DFT results

At the DFT (r2SCAN) level, SrHfZr2N4 (R3m) shows a wavelength of the reflectance dip of 480 nm and a dip reflectance of 12 %.
According to DFT (r2SCAN), Sc$_6$SbO$_{12}$ (No. 148) has a theoretical E$_{CBM}$ − E$_{VBM}$ in the gapped spin channel of 4.65 eV.
At the DFT (r2SCAN) level, KAuZrS$_3$ (No. 11) shows a CBM effective mass of 1.00 m₀.
According to r2SCAN+rVV10, Rb$_2$SrUTe$_4$ (No. 10) has a magnitude of m$_s$(U) with SOC of 2.08 μB and a total spin mag. moment incl. SO coupling of 1.93 μB per formula unit.
According to r2SCAN+rVV10, Ba6Bi2NSe (P21/c) has a spontaneous magnetization of 0.027 T and a spin polarization of the density of states at the Fermi level of 77 %.
At the r2SCAN+U+rVV10 level, CsZnFe$_2$Cl$_8$ (No. 12) shows a NN Fe–Cl separation of 2.22 Å, a NN Zn–Cl separation of 2.41 Å and a NN Cs–Cl separation of 3.47 Å.
At the DFT (r2SCAN) level, Ba$_2$CuTaS$_5$ (No. 36) shows an average Ba Bader charge of 1.47 e, an average Cu Bader charge of 0.53 e, an average Ta Bader charge of 2.15 e and an average S Bader charge of -1.12 e.
According to DFT (r2SCAN), La2Co3RuP4 (P-4m2) has an atomic volume of 15.3 Å^3/atom.